Computed values

Sr8Ga2Ge (C2/m)
functional: r2SCAN meta-GGA
4p-projected electron count per Ge site in the occupied bands: 4.2
germanium 4p band centre (filled states only, Fermi level at zero): -1.51 eV

Ca4PNSe (Cmcm)
functional: r2SCAN meta-GGA
mean Ca Bader volume: 14.1 Å^3
mean P Bader volume: 44.0 Å^3
mean N Bader volume: 17.8 Å^3
mean Se Bader volume: 41.1 Å^3

AgGa(SO4)2 (C2/m)
functional: r2SCAN meta-GGA
3p-projected electron count per S site in the occupied bands: 1.2
centroid of the occupied S 3p PDOS (E_VBM = 0): -7.36 eV
2p-projected electron count per O site in the occupied bands: 4.8
centroid of the occupied O 2p PDOS (E_VBM = 0): -4.13 eV

Sr2MnCrO6 (P4/mmm)
functional: r2SCAN+U
3d-projected electron count per Mn site in the occupied bands: 4.8
manganese 3d band centre (filled states only, Fermi level at zero): -4.52 eV
3d-projected electron count per Cr site in the occupied bands: 4.0
chromium 3d band centre (filled states only, Fermi level at zero): -3.44 eV
2p-projected electron count per O site in the occupied bands: 5.1
oxygen 2p band centre (filled states only, Fermi level at zero): -2.93 eV

VNi9Ge2 (P4/mmm)
functional: r2SCAN meta-GGA
abs(CQ) for Ge: 3.55 MHz
position of the highest-frequency peak in the germanium NQR spectrum: 0.591 MHz

Ba2Au3Zn4Sn (P-4m2)
functional: r2SCAN meta-GGA
real relative permittivity (n² − k²) at 633 nm: -9.5
imaginary permittivity ε″ at 633 nm: 20

CrNbSe4 (P2/m)
functional: r2SCAN+rVV10
abs(CQ) for Nb: 45.6 MHz
position of the highest-frequency peak in the niobium NQR spectrum: 7.47 MHz

Mg3Ge2O5(OH)4 (P31m)
functional: r2SCAN+rVV10
enthalpy of formation: -2.06 eV atom⁻¹

Ca2Pt4Al3Ge (P-4m2)
functional: r2SCAN meta-GGA
interband contribution to ε2 at 0.5 eV: 96
interband contribution to ε2 at 0.75 eV: 53
interband contribution to ε2 at 1 eV: 32
interband contribution to ε2 at 1.25 eV: 34
interband contribution to ε2 at 1.5 eV: 22
interband contribution to ε2 at 2 eV: 15

Y2VPd9 (P4/mmm)
functional: r2SCAN meta-GGA
magnetization M: 0.00 Bohr magnetons per atom

C12H14ClN5O4 (P-1)
functional: HSE06 hybrid DFT
calculated minimum direct band gap: 3.93 eV
calculated SOC-corrected band gap: 3.82 eV

Cs2MnZr3O8 (R3m)
functional: r2SCAN+U
electron effective mass: 2.40 m₀